Calculated properties

α-alumina in R-3c, Mo_{Al} center, spin state with total moment 0 μB for defect charge -3 and 1 μB for defect charge -4, metastable form of the defect at charge -3; DFT-r2SCAN (remark: a lower electronic state was found; an unsure charge correction; such values missed their lab check); ΔE_rel at q = -3, initial geometry q = -4 1.05 eV; Huang–Rhys factor in charge state -3, starting from the geometry of charge state -4 14; ħω_eff, charge state q = -3, along the -3/-4 configuration coordinate 64 meV; ΔE_rel at q = -4, initial geometry q = -3 1.05 eV; Huang–Rhys factor in charge state -4, starting from the geometry of charge state -3 14; ħω_eff, charge state q = -4, along the -3/-4 configuration coordinate 64 meV
α-quartz silica, O_{i}–P_{Si} pair, spin state with total moment 1 μB for defect charge 0 and 0 μB for defect charge -1, metastable form of the defect at charge -1; DD-r2SCAN (remark: such values missed their lab check); ΔE_rel at q = 0, initial geometry q = -1 1.71 eV; Huang–Rhys factor in charge state 0, starting from the geometry of charge state -1 35; ħω_eff, charge state q = 0, along the 0/-1 configuration coordinate 43 meV; ΔE_rel at q = -1, initial geometry q = 0 1.78 eV; Huang–Rhys factor in charge state -1, starting from the geometry of charge state 0 36; ħω_eff, charge state q = -1, along the 0/-1 configuration coordinate 44 meV
w-aluminum nitride, Al_{i} center, spin state with total moment 1 μB for defect charge 0 and 0 μB for defect charge -1, metastable form of the defect at charge -1; HISS (remark: such values missed their lab check); ΔE_rel at q = 0, initial geometry q = -1 0.92 eV; Huang–Rhys factor in charge state 0, starting from the geometry of charge state -1 18; ħω_eff, charge state q = 0, along the 0/-1 configuration coordinate 45 meV; ΔE_rel at q = -1, initial geometry q = 0 0.82 eV; Huang–Rhys factor in charge state -1, starting from the geometry of charge state 0 16; ħω_eff, charge state q = -1, along the 0/-1 configuration coordinate 44 meV
β-Si3N4 in P63/m, Mg on Si's site next to Si on N's site, on the N site with 3 Si neighbours at a mean 1.74 Å, net spin 0 μB at charge +3 and 1 μB at charge +2; DFT-HSE06 (remark: it has rearranged away from the named sites; such values missed their lab check); ΔE_rel at q = +3, initial geometry q = +2 1.00 eV; ΔE_rel at q = +2, initial geometry q = +3 1.07 eV
diamond cubic Si in Fd-3m, Ga on Si's site next to Se on Si's site, net spin 0 μB at charge +1 and 1 μB at charge 0; DD-r2SCAN (remark: such values missed their lab check); ΔE_rel at q = +1, initial geometry q = 0 0.04 eV; Huang–Rhys factor in charge state +1, starting from the geometry of charge state 0 2.1; ħω_eff, charge state q = +1, along the +1/0 configuration coordinate 21 meV; ΔE_rel at q = 0, initial geometry q = +1 0.04 eV; Huang–Rhys factor in charge state 0, starting from the geometry of charge state +1 2.0; ħω_eff, charge state q = 0, along the +1/0 configuration coordinate 20 meV
monoclinic hafnium oxide, V_{O}–W_{Hf} pair, O site with 3 Hf ligands, mean bond length 2.08 Å, net spin moment 2 μB when the charge is 0 and 3 μB when it is -1, metastable geometry at charge 0; DFT-HSE06 (remark: such values missed their lab check); ΔE_rel at q = 0, initial geometry q = -1 1.03 eV; Huang–Rhys factor in charge state 0, starting from the geometry of charge state -1 24; ħω_eff, charge state q = 0, along the 0/-1 configuration coordinate 36 meV; ΔE_rel at q = -1, initial geometry q = 0 1.01 eV; Huang–Rhys factor in charge state -1, starting from the geometry of charge state 0 24; ħω_eff, charge state q = -1, along the 0/-1 configuration coordinate 36 meV
4H-silicon carbide, H_{i}–Ti_{Si} pair, Si(k) site, total magnetization 0 μ_B (q = +1) and 1 μ_B (q = 0); HISS (remark: one charge is never the lowest (negative U); such values missed their lab check); ΔE_rel at q = +1, initial geometry q = 0 0.73 eV; ΔE_rel at q = 0, initial geometry q = +1 0.69 eV
HZO (HfZrO4) in Pc, Au_{Hf} center, spin state with total moment 1 μB for defect charge -4 and 0 μB for defect charge -5, metastable form of the defect at charge -4; DFT-r2SCAN (remark: one charge is never the lowest (negative U); it has rearranged away from the named sites; an unsure charge correction; such values missed their lab check); ΔE_rel at q = -4, initial geometry q = -5 0.98 eV; Huang–Rhys factor in charge state -4, starting from the geometry of charge state -5 40; ħω_eff, charge state q = -4, along the -4/-5 configuration coordinate 19 meV; ΔE_rel at q = -5, initial geometry q = -4 1.07 eV; Huang–Rhys factor in charge state -5, starting from the geometry of charge state -4 42; ħω_eff, charge state q = -5, along the -4/-5 configuration coordinate 21 meV
α-gallium nitride, Mg_{Ga}–Li_{Ga} pair, total magnetic moment 2 μB for q = -1 and 1 μB for q = -2; DFT-HSE06 (remark: the pair isn't bound at some charges; from an extrapolated curve; such values missed their lab check); ΔE_rel at q = -1, initial geometry q = -2 0.56 eV; Huang–Rhys factor in charge state -1, starting from the geometry of charge state -2 13
beta-gallium oxide in C2/m, O_{i} center, spin state with total moment 1 μB for defect charge -1 and 0 μB for defect charge -2, metastable form of the defect at charge -2; HISS (remark: one charge is never the lowest (negative U); such values missed their lab check); ΔE_rel at q = -1, initial geometry q = -2 2.26 eV; ΔE_rel at q = -2, initial geometry q = -1 2.51 eV
wurtzite zinc oxide, V_{Zn}–N_{O} pair, total magnetic moment 1 μB for q = +2 and 2 μB for q = +1; DD-r2SCAN (remark: one charge is never the lowest (negative U); the same atoms are lower as another defect; it has rearranged away from the named sites; from an extrapolated curve; such values missed their lab check); ΔE_rel at q = +2, initial geometry q = +1 2.83 eV; ΔE_rel at q = +1, initial geometry q = +2 3.85 eV